Simulation summary

Crystal & Space group & System & Method & Remark & Result \\
\hline
VOF (vanadium(III) oxyfluoride) & P4$_1$2$_1$2 & - & WC & - & mean density of states in a window of roughly ±0.4 eV centred on E$_F$ 0.670 states/eV per atom; spin polarization ratio near the Fermi energy 100 %; maximum spin magnetic moment on a single atom 1.496 μB \\
TaCr$_2$Mo$_8$ & C2/m & on the lattice of TaW2Mo8 & DFT (PBEsol) & - & mean density of states in a window of roughly ±0.4 eV centred on E$_F$ 0.694 states/eV per atom \\
MoN & I4/mmm & on the lattice of CrN & optB86b-vdW & - & mean density of states in a window of roughly ±0.4 eV centred on E$_F$ 0.660 states/eV per atom \\
Ag$_3$Au$_5$Al$_6$ & Amm2 & at 2.5 GPa & DFT (PBEsol) & doubtful & mean density of states in a window of roughly ±0.4 eV centred on E$_F$ 0.200 states/eV per atom \\